HfZrN2 (space group P321) / AM05 (remark: doubtful: it includes the strain energy of another functional's geometry) / formation energy per atom: -1.75 eV/atom
(11-20)-oriented CsRbZn2P2 surface (space group P-3m1), t_film = 4.1 Å / PET-OMAD-S (machine-learned potential) / surface energy σ: 0.37 J/m^2
(110)-oriented RhPtNi2 surface (space group P4mm), t_film = 3.8 Å / vdW-DF2 / net spin moment: 0.53 μB per atom
Sr2Rh3Zn (space group R-3m), neutral zinc-site vacancy (V_Zn), 24-site supercell / DFT (r2SCAN) / density of states N(E) averaged over approximately E_F ± 0.4 eV: 0.948 states/eV per atom